DFT results

gas-phase reaction W(CO)5(PMe3) → W(CO)4(PMe3) + CO; CCSD(T)//PBE0-D3(BJ); bond dissociation enthalpy at 298 K 186.4 kJ/mol
gas-phase reaction BH2(SiH3) → BH2 + SiH3; PBE0-D3(BJ) (remark: not checked against measurements); bond dissociation enthalpy at 298 K 350.3 kJ/mol; entropy of reaction at 298 K and 1 bar 139 J/(mol K)
gas-phase reaction CuCp2 → CuCp + Cp; ωB97M-V//PBE0-D3(BJ) in PySCF (remark: not checked against measurements); bond dissociation enthalpy at 298 K 171.4 kJ/mol
gas-phase reaction Co(SiH3)(CO)4 → Co(CO)4 + SiH3; ωB97M(2)//PBE0-D3(BJ) (remark: not checked against measurements; far from the other functionals); bond dissociation enthalpy at 298 K 334.2 kJ/mol
gas-phase reaction TaF3(OH)2 → TaF3(OH) + OH; r2SCAN-D4//PBE0-D3(BJ) (remark: not checked against measurements); bond dissociation enthalpy at 298 K 476.1 kJ/mol
gas-phase reaction SnEt4 → SnEt3 + Et; r2SCAN-D4//PBE0-D3(BJ); bond dissociation enthalpy at 298 K 238.4 kJ/mol
gas-phase reaction InBr3(NCMe) → InBr3 + MeCN, NCMe: acetonitrile; r2SCAN-D4//PBE0-D3(BJ) (remark: this method missed its lab check); bond dissociation enthalpy at 298 K 79.2 kJ/mol
gas-phase reaction Pb(OtBu)2 → Pb(OtBu) + OtBu; ωB97M-V//PBE0-D3(BJ) (remark: not checked against measurements); bond dissociation enthalpy at 298 K 273.1 kJ/mol; reaction Gibbs energy, ΔrG, at T = 298 K and p = 1 bar 217 kJ/mol; reaction Gibbs energy, ΔrG, at T = 500 K and p = 1 bar 176 kJ/mol; reaction Gibbs energy, ΔrG, at T = 700 K and p = 1 bar 136 kJ/mol
gas-phase reaction SbMe2(NiPr2) → SbMe2 + NiPr2; ωB97M-V//PBE0-D3(BJ) (remark: not checked against measurements); bond dissociation enthalpy at 298 K 215.1 kJ/mol; reaction Gibbs energy, ΔrG, at T = 298 K and p = 1 bar 157 kJ/mol; reaction Gibbs energy, ΔrG, at T = 500 K and p = 1 bar 117 kJ/mol; reaction Gibbs energy, ΔrG, at T = 700 K and p = 1 bar 78 kJ/mol
the gas-phase reaction Rh(allyl)(C2H4)2 → Rh(allyl)(C2H4) + C2H4; ωB97M(2)//PBE0-D3(BJ) (remark: not checked against measurements); bond dissociation enthalpy at 298 K 139.0 kJ/mol
the gas-phase reaction SiF3(NHtBu) → SiF3 + NHtBu; ωB97M(2)//PBE0-D3(BJ) (remark: not checked against measurements); bond dissociation enthalpy at 298 K 477.2 kJ/mol
gas-phase reaction BBr → B + Br; PBE0-D3(BJ) (remark: not checked against measurements); bond dissociation enthalpy at 298 K 427.7 kJ/mol; entropy of reaction at 298 K and 1 bar 104 J/(mol K)
the gas-phase reaction Zr(OMe)4(NH3) → Zr(OMe)4 + NH3; PBE0-D3(BJ) (remark: not checked against measurements); bond dissociation enthalpy at 298 K 49.8 kJ/mol; entropy of reaction at 298 K and 1 bar 119 J/(mol K)
gas-phase reaction Co(EtCp)2 → Co(EtCp) + EtCp; ωB97M(2)//PBE0-D3(BJ) (remark: not checked against measurements; far from the other functionals; a ground state's spin is unsure); bond dissociation enthalpy at 298 K 467.6 kJ/mol
the gas-phase reaction P(CF3)3 → P(CF3)2 + CF3; PBE0-D3(BJ); bond dissociation enthalpy at 298 K 270.4 kJ/mol; entropy of reaction at 298 K and 1 bar 200 J/(mol K)
the gas-phase reaction ReCp(CO)2(NH3) → ReCp(CO)2 + NH3; ωB97M-V//PBE0-D3(BJ) (remark: not checked against measurements); bond dissociation enthalpy at 298 K 157.0 kJ/mol; reaction Gibbs energy, ΔrG, at T = 298 K and p = 1 bar 113 kJ/mol; reaction Gibbs energy, ΔrG, at T = 500 K and p = 1 bar 83 kJ/mol; reaction Gibbs energy, ΔrG, at T = 700 K and p = 1 bar 53 kJ/mol
the gas-phase reaction Zr(NHMe)(NMe2)3 → Zr(NMe2)3 + NHMe; r2SCAN-D4//PBE0-D3(BJ) (remark: not checked against measurements); bond dissociation enthalpy at 298 K 360.0 kJ/mol
gas-phase reaction BF3(OH2) → BF3 + H2O; ωB97M-V//PBE0-D3(BJ) (remark: this method missed its lab check); bond dissociation enthalpy at 298 K 33.8 kJ/mol; reaction Gibbs energy, ΔrG, at T = 298 K and p = 1 bar -4 kJ/mol; reaction Gibbs energy, ΔrG, at T = 500 K and p = 1 bar -30 kJ/mol; reaction Gibbs energy, ΔrG, at T = 700 K and p = 1 bar -55 kJ/mol
gas-phase reaction CF4 → CF3 + F; ωB97M-V//PBE0-D3(BJ); bond dissociation enthalpy at 298 K 544.7 kJ/mol; reaction Gibbs energy, ΔrG, at T = 298 K and p = 1 bar 496 kJ/mol; reaction Gibbs energy, ΔrG, at T = 500 K and p = 1 bar 463 kJ/mol; reaction Gibbs energy, ΔrG, at T = 700 K and p = 1 bar 430 kJ/mol
gas-phase reaction HfF4(OMe2) → HfF4 + Me2O; ωB97M-V//PBE0-D3(BJ) (remark: not checked against measurements); bond dissociation enthalpy at 298 K 88.3 kJ/mol; reaction Gibbs energy, ΔrG, at T = 298 K and p = 1 bar 46 kJ/mol; reaction Gibbs energy, ΔrG, at T = 500 K and p = 1 bar 16 kJ/mol; reaction Gibbs energy, ΔrG, at T = 700 K and p = 1 bar -14 kJ/mol
gas-phase reaction GaMe3(NMe3) → GaMe3 + NMe3; ωB97M(2)//PBE0-D3(BJ) (remark: this method missed its lab check); bond dissociation enthalpy at 298 K 89.9 kJ/mol
gas-phase reaction SiH3(nBu) → SiH3 + nBu; ωB97M(2)//PBE0-D3(BJ); bond dissociation enthalpy at 298 K 362.1 kJ/mol
the gas-phase reaction ZnCl2(SMe2) → ZnCl2 + Me2S; ωB97M-V//PBE0-D3(BJ) (remark: not checked against measurements); bond dissociation enthalpy at 298 K 70.7 kJ/mol; reaction Gibbs energy, ΔrG, at T = 298 K and p = 1 bar 33 kJ/mol; reaction Gibbs energy, ΔrG, at T = 500 K and p = 1 bar 6 kJ/mol; reaction Gibbs energy, ΔrG, at T = 700 K and p = 1 bar -21 kJ/mol
gas-phase reaction YCp2Br → YCp2 + Br; CCSD(T)//PBE0-D3(BJ) (remark: not checked against measurements; the program warned about an electronic state); bond dissociation enthalpy at 298 K 477.8 kJ/mol
gas-phase reaction MgHCl → MgCl + H; ωB97M-V//PBE0-D3(BJ) (remark: not checked against measurements); bond dissociation enthalpy at 298 K 299.3 kJ/mol; reaction Gibbs energy, ΔrG, at T = 298 K and p = 1 bar 267 kJ/mol; reaction Gibbs energy, ΔrG, at T = 500 K and p = 1 bar 245 kJ/mol; reaction Gibbs energy, ΔrG, at T = 700 K and p = 1 bar 222 kJ/mol
gas-phase reaction LaF → La + F; PBE0-D3(BJ) (remark: not checked against measurements; spin-orbit coupling is treated only roughly; a ground state's spin is unsure); bond dissociation enthalpy at 298 K 643.3 kJ/mol; entropy of reaction at 298 K and 1 bar 102 J/(mol K)
gas-phase reaction SnCp2 → SnCp + Cp; ωB97M(2)//PBE0-D3(BJ) (remark: not checked against measurements); bond dissociation enthalpy at 298 K 284.1 kJ/mol
gas-phase reaction MgCp2(NH2Me) → MgCp2 + MeNH2; r2SCAN-D4//PBE0-D3(BJ) (remark: not checked against measurements); bond dissociation enthalpy at 298 K 47.5 kJ/mol
gas-phase reaction In(OEt) → In + OEt; r2SCAN-D4//PBE0-D3(BJ) (remark: not checked against measurements; spin-orbit coupling is treated only roughly); bond dissociation enthalpy at 298 K 319.4 kJ/mol
the gas-phase reaction Hf(NMe2)2(OiPr)2 → Hf(NMe2)2(OiPr) + OiPr; ωB97M(2)//PBE0-D3(BJ) (remark: not checked against measurements); bond dissociation enthalpy at 298 K 511.5 kJ/mol
gas-phase reaction SbCl3(NMe3) → SbCl3 + NMe3; r2SCAN-D4//PBE0-D3(BJ) (remark: not checked against measurements); bond dissociation enthalpy at 298 K 58.6 kJ/mol
the gas-phase reaction ZnMe(NEt2) → Zn(NEt2) + Me; CCSD(T)//PBE0-D3(BJ) (remark: the same calculation in ωB97M-V missed its lab check); bond dissociation enthalpy at 298 K 329.1 kJ/mol